Computed values

With r2SCAN with HSE06's shift, we obtain for amorphous Ge7Sb35Se58 (remark: a learned potential made the glass) a refractive index at 1550 nm of 3.244.
Calculations on amorphous 30.2La2O3·56.1SiO2·13.7Al2O3 with HSE06 hybrid DFT (remark: a learned potential made the glass) yield a calculated gap with tail states of 5.61 eV.